Calculated properties

formula; symmetry; functional; result
Sr2NF; R-3m; r²SCAN; "density ρ 4.59 g/cm3; cohesive energy of the solid 4.39 eV atom⁻¹"
Y12Mg3Pd2; I4/mmm; r²SCAN; net spin moment 0.12 μ_B/atom
Cs2ZrSb2; Ibam; r²SCAN; net spin moment 0.00 μ_B/atom
H2Si3O6; P43212; r²SCAN; theoretical E_gap 6.91 eV
AgBS2; R3; HSEsol; heat of formation -0.32 eV atom⁻¹
Tl2MgMnO6; R-3; r²SCAN; heat of formation -1.58 eV atom⁻¹
Ti4InSnN2; P-6m2; r²SCAN; net spin moment 0.00 μ_B/atom
Tc2FeAl; Fm-3m; GGA-PBE; heat of formation -0.13 eV atom⁻¹